Simulation summary

SnGeO4 [P-421m] was studied in MACE-MPA-0+D3(BJ) (machine-learned potential) (remark: without LO-TO splitting), where its ω_max(Γ) equals 772 cm⁻¹.
Within PET-OMat-S (machine-learned potential), Ge8Si7C [No. 8] is found to have a min. optical phonon freq. at Γ (imag. as negative) of 62.37 cm⁻¹.
CeLaZn4 intermetallic [No. 44] (biaxially strained by +0.75% in the (001) plane) was studied in DFT-PBEsol, where its cell length a equals 4.583 Å, its lattice constant b equals 7.382 Å, its lattice parameter c equals 7.288 Å, its density ρ equals 7.280 g/cm^3, its avg. NN distance rNN equals 2.730 Å and its shortest La nearest-neighbour distance equals 3.097 Å.
yttrium orthoaluminate [No. 167] (2 GPa) was studied in HSE06@PBE, where its calculated direct band gap equals 7.090 eV.